Simulation summary

| compound | symmetry | functional | result |
|---|---|---|---|
| InTaS2 | P-6m2 | r2SCAN+rVV10 | solar absorptance of a flat surface 52 %; localised surface plasmon Q factor (−ε1/ε2) for 633 nm light 0.00; reflectance (633 nm) 37 % |
| CaY2Al2 | Pmmn | r2SCAN | ΔEf -0.35 eV per atom |
| YZn5 | P6/mmm | linear response in PBEsol | electron-phonon mass enhancement parameter λ 0.42 |
| AcTaO4 | C2/c | r2SCAN | ΔEf -3.51 eV per atom |